{"compound": "MoO2Br2* dissociation to MoO2Br* + Br* on Al/Mo(321) with 5.4 Al atoms/nm²", "system": "cell cross-section 1.11 nm^2", "method": "harmonic transition-state theory on optB88-vdW//rev-vdW-DF2", "remark": "the same calculation in rev-vdW-DF2 missed its lab check on clean surfaces' barriers; it may split as it lands; may be too fast, as any rise to the separated fragments isn't counted", "log10 of the forward rate constant in s⁻¹ (200 °C)": 8.4, "log10 of the forward rate constant in s⁻¹ (300 °C)": 9.2, "log10 of the forward rate constant in s⁻¹ (400 °C)": 9.7}
{"compound": "the reaction CH3CHCH* → CH2CHCH* + H* on Al-terminated Ni2Al3(10-11)", "method": "harmonic transition-state theory on r2SCAN+rVV10//rev-vdW-DF2", "remark": "the same calculation in rev-vdW-DF2 missed its lab check on barriers", "log10 of the forward rate constant in s⁻¹ (200 °C)": 3.0, "log10 of the forward rate constant in s⁻¹ (300 °C)": 4.7, "log10 of the forward rate constant in s⁻¹ (400 °C)": 5.9, "log10 of the backward rate constant in s⁻¹ (300 °C, per site at unit coverages)": 0.8}